LiPbAlBi$_{2}$ in #47, (001)-plane biaxial strain: +3.6%, cell clamped out of plane | DFT-LDA | energy relative to the unstrained cell: 12.96 meV/atom | mean in-plane stress, positive in tension: 1.772 GPa
Ta$_{5}$C$_{6}$ in #193, same cell size and shape as Ta$_{5}$N$_{6}$ | DFT-LDA (remark: doubtful: the average over energy may be far from the value at the Fermi level itself, and can even change the other way) | density of states within about 0.4 eV of the Fermi level: 0.360 states/eV per atom